Simulation summary

Crystal & Space group & Case & experiment & Functional & Result \\
\hline
Mg3PtSi3Ge2 & P-62m & on the lattice of Mg3PtGa3Ge2 & - & HSE06 hybrid DFT & computed band gap 0.00 eV \\
Pd$_3$Ag & #139 & - & - & HSE06 hybrid DFT & density of states within about 0.2 eV of the Fermi level 0.748 states/eV per atom; mean Fermi velocity 4.139 10⁵ m/s \\
InGa$_3$Al$_2$P$_6$ & #25 & - & - & DFT-LDA & volume 20.8 Å³/atom \\
NbNiSi & #186 & - & - & HSE06 hybrid DFT & formation energy -0.63 eV/atom \\
ordered PdTe$_{1.75}$Se$_{0.25}$ & #156 & - & - & PET-OMAD-S (machine-learned potential) & transverse speed of sound in a polycrystal 1.795 km/s; elastic Debye temperature 210.2 K \\
Zn$_4$SeS$_3$Cl$_4$ & #1 & - & - & DFT (PBEsol) & bulk modulus 19 GPa \\
SbTeS & #12 & on the lattice of BiTeS & - & PET-OMAD-S (machine-learned potential) & lowest optical phonon at the zone centre (negative if imaginary) 51.81 cm⁻¹ \\
CdPtSn$_2$O$_6$ & #65 & at 6 GPa & - & PET-OMat-S (machine-learned potential) & lowest optical phonon at the zone centre (negative if imaginary) 72.43 cm⁻¹ \\
yttrium orthoaluminate & #74 & -3% uniaxial strain along [100] & unstrained YAlO3 (Pnma): static permittivity 16 (298 K) & DFT (PBEsol) & static dielectric constant 19.2 \\
V$_5$Mo & #12 & - & - & WC & volume 13.5 Å³/atom \\
LaYGeSe & R3m & - & - & r2SCAN meta-GGA & resistivity times mean free path, ρλ (in the basal plane) 91.27 10⁻¹⁶ Ω m²; resistivity times mean free path, ρλ (along c) 107.6 10⁻¹⁶ Ω m² \\
aluminium phosphate & #4 & +1.2% biaxial strain in the (001) plane & unstrained AlPO4 (phase not stated): optical gap 8.1 eV & HSE06 hybrid DFT & computed band gap 7.27 eV \\